DFT results

## Y3Rh4In7 [P-1, triclinic]
PBEsol+DMFT results
largest lasting moment of a d shell in the paramagnet: 0.035 μB
largest instantaneous moment of a d shell: 1.146 μB

## BaFeRhP2 [I-4m2, tetragonal], (100) surface, film thickness 5.8 Å
PBEsol+DMFT results
largest lasting moment of a d shell in the paramagnet: 1.820 μB
largest instantaneous moment of a d shell: 2.252 μB

## TiAuZnGa [P-1, triclinic]
PBEsol+DMFT results
largest lasting moment of a d shell in the paramagnet: 0.262 μB
largest instantaneous moment of a d shell: 1.699 μB
mass enhancement of the quasiparticles: 1.202

## orthorhombic MnNiGe, neutral nickel vacancy defect (Vac_Ni), cell size N_atoms = 24
PBEsol+DMFT results
largest lasting moment of a d shell in the paramagnet: 3.332 μB
largest instantaneous moment of a d shell: 3.529 μB

## Mn2CoB2 [Cmmm], Ni substituting for Mn, 8.33% Ni
PBEsol+DMFT results
largest lasting moment of a d shell in the paramagnet: 1.351 μB
largest instantaneous moment of a d shell: 2.295 μB

## L12 Fe3Ge
PBEsol+DMFT results
largest lasting moment of a d shell in the paramagnet: 1.494 μB
largest instantaneous moment of a d shell: 2.174 μB

## Zr3Co2Zn [P4/mmm, tetragonal], neutral zinc vacancy defect (Vac_Zn), cell size N_atoms = 24
PBEsol+DMFT results
largest lasting moment of a d shell in the paramagnet: 0.699 μB
largest instantaneous moment of a d shell: 1.554 μB

## BaRhTeO6, (11-20) slab, thickness ≈ 8 Å, indices referred to the ordered cell, Se substituted for the outermost O
PBEsol+DMFT results
largest lasting moment of a d shell in the paramagnet: 0.399 μB
largest instantaneous moment of a d shell: 1.313 μB

## CsTiO6I [C2]
PBEsol+DMFT results
largest lasting moment of a d shell in the paramagnet: 0.018 μB
largest instantaneous moment of a d shell: 1.146 μB

## FeCoNi [P4/mmm, tetragonal]
PBEsol+DMFT results
largest lasting moment of a d shell in the paramagnet: 2.069 μB
largest instantaneous moment of a d shell: 2.526 μB

## CoNi3 [I4/mmm, tetragonal]
PBEsol+DMFT results
largest lasting moment of a d shell in the paramagnet: 1.372 μB
largest instantaneous moment of a d shell: 1.782 μB
mass enhancement of the quasiparticles: 2.890

## HfTiS4 [P21/m], neutral S interstitial, 36-atom cell
PBEsol+DMFT results
largest lasting moment of a d shell in the paramagnet: 0.043 μB
largest instantaneous moment of a d shell: 1.415 μB

## Mg3RuO6 [R-3]
PBEsol+DMFT results
largest lasting moment of a d shell in the paramagnet: 1.947 μB
largest instantaneous moment of a d shell: 2.400 μB

## CsVMo2O8 [P-3m1, trigonal], (10-10) surface, film thickness 4.9 Å
PBEsol+DMFT results
largest lasting moment of a d shell in the paramagnet: 0.838 μB
largest instantaneous moment of a d shell: 1.693 μB

## Ta2RuN3 [P-62m, hexagonal], (10-10) surface, film thickness 8.9 Å
PBEsol+DMFT results
largest lasting moment of a d shell in the paramagnet: 0.212 μB
largest instantaneous moment of a d shell: 1.567 μB
mass enhancement of the quasiparticles: 1.156

## A-site-ordered perovskite YMn3Al4O12, germanium atom occupying a manganese lattice site (Ge_Mn), 1/6 substitution
PBEsol+DMFT results
remark: not the ground state
largest lasting moment of a d shell in the paramagnet: 4.809 μB
largest instantaneous moment of a d shell: 4.827 μB